DFT results

When La4Si3GeO14 (Pm) is calculated with MACE-MPA-0 (machine-learned potential), the Voigt–Reuss–Hill shear modulus is 40.60 GPa, the Hill-averaged Young's modulus is 105.4 GPa, the ν_H is 0.298, the polycrystalline longitudinal elastic wave velocity v_l is 5.543 km/s, the transverse sound velocity v_t of the polycrystalline aggregate is 2.971 km/s and the elastic-constant Debye temperature T_D is 397.3 K. We ran LC-ωPBE on Li3 Na3 Po2 Te1 (#44) (remark: doubtful: it includes the strain energy of another functional's geometry) and found that its ΔE_mix vs. Immm Na6TePo2 and Immm Li6TePo2 is 50.07 meV per atom.